DFT results

- amorphous MgSiO3, reaction Si-O + H2 → Si-H + H-O of one molecule with one Si-O bond, at one 1.73 Å bond picked as typical, with the attacked Si bonded to 4 O, and the leaving O to 2 Si and 1 Mg at angles of 94° and 158° to the bond: rev-vdW-DF2 on r2SCAN+rVV10 geometries (remark: not checked against measurements; a learned potential made the glass; the search is unsure in glasses with a metal) reactant complex energy with respect to the isolated molecule and the empty glass 1.16 eV
- As2Se3 in the amorphous state, reaction As-Se + HCl → As-Cl + H-Se of one molecule with one As-Se bond, at one 2.4 Å bond picked as typical, with the attacked As bonded to 3 Se, and the leaving Se to 1 Se and 1 As at an angle of 97° to the bond: rev-vdW-DF2 on r2SCAN+rVV10 geometries (remark: not checked against measurements; a learned potential made the glass; includes a lasting rearrangement of the glass) reactant complex energy with respect to the isolated molecule and the empty glass -0.45 eV
- a-SiOCN containing 11 at.% H (Si40O40N18C10H14 cell), reaction Si-O + HBr → Si-Br + H-O of one molecule with one Si-O bond, one scissile bond of 1.63 Å selected for a low-lying transition state, with 4 O around the target Si and 2 Si around the leaving O, whose other bond is at 156° to it: PBE0-D3(BJ) on r2SCAN+rVV10 geometries (remark: not checked against measurements; the glass is a bond-switching model) reactant complex energy with respect to the isolated molecule and the empty glass -0.64 eV
- GeSe2 in the amorphous state, reaction Se-Se + HBr → Se-Br + H-Se of one molecule with one Se-Se bond, bond length 2.34 Å at one typical site, Se under attack bonded to 1 Se and 1 Ge, leaving Se to 1 Se and 1 Ge, inclined 102° to the bond: r2SCAN on r2SCAN+rVV10 geometries (remark: not checked against measurements; a learned potential made the glass) reactant complex energy with respect to the isolated molecule and the empty glass -0.17 eV
- Nb2O5 in the amorphous state, reaction Nb-O + H2 → Nb-H + H-O of one molecule with one Nb-O bond, one representative site, d(Nb–O) = 1.89 Å, ∠Nb–O–Nb = 139°, attacked Nb bound to 7 O, leaving O to 2 Nb: rev-vdW-DF2 on r2SCAN+rVV10 geometries (remark: not checked against measurements; a learned potential made the glass; the search is unsure in glasses with a metal) reactant complex energy with respect to the isolated molecule and the empty glass 0.08 eV
- hydrogenated amorphous silicon carbonitride (SiCN:H) with 21% H (modelled as Si46N32C26H28), reaction Si-N + H2 → Si-H + H-N of one molecule with one Si-N bond, at one 1.94 Å bond picked for a low transition state, with the attacked Si bonded to 2 N and 2 C, and the leaving N to 3 Si at angles of 103° and 144° to the bond: PBE0-D3(BJ) on r2SCAN+rVV10 geometries (remark: not checked against measurements; the glass is a bond-switching model; this glass's gap and easiest reactions may be those of defects) reactant complex energy with respect to the isolated molecule and the empty glass 0.30 eV
- CaMgSi2O6 in the amorphous state, reaction Si-O + HF → Si-F + H-O of one molecule with one Si-O bond, one typical bond, r(Si–O) = 1.67 Å, CN(attacked Si) = 4 O, CN(leaving O) = 2 Si + 1 Ca, θ at O = 88°, 111° relative to the bond: PBE0-D3(BJ) on r2SCAN+rVV10 geometries (remark: not checked against measurements; a learned potential made the glass; other bonds change too; the search is unsure in glasses with a metal) reactant complex energy with respect to the isolated molecule and the empty glass -0.70 eV
- GeSe in the amorphous state, reaction Ge-Se + HCl → Ge-Cl + H-Se of one molecule with one Ge-Se bond, one representative site, d(Ge–Se) = 2.4 Å, ∠Ge–Se–Ge = 98°, attacked Ge bound to 4 Se, leaving Se to 2 Ge: r2SCAN on r2SCAN+rVV10 geometries (remark: not checked against measurements; a learned potential made the glass) reactant complex energy with respect to the isolated molecule and the empty glass 0.41 eV
- amorphous ZnSnO3, reaction Sn-O + H2 → Sn-H + H-O of one molecule with one Sn-O bond, at one 1.96 Å bond picked for a low transition state, with the attacked Sn bonded to 5 O, and the leaving O to 2 Zn and 1 Sn at angles of 104° and 124° to the bond: r2SCAN on r2SCAN+rVV10 geometries (remark: not checked against measurements; a learned potential made the glass; the search is unsure in glasses with a metal; the energy may include a settling of the glass) reactant complex energy with respect to the isolated molecule and the empty glass 0.80 eV